Computed values

## CsHSe, (100) film, about 10 Å thick (on the ordered crystal's own axes)
optB86b-vdW results
valence band maximum below the vacuum level: 4.17 eV